Calculated properties

Within PBE+D3(BJ), Mg₆SbPAs₂ (Fmm2) (remark: doubtful: it includes the strain energy of another functional's geometry) is found to have an energy of mixing from Mg3PAs and Mg3SbAs in the Pm structure of -7.136 meV/atom.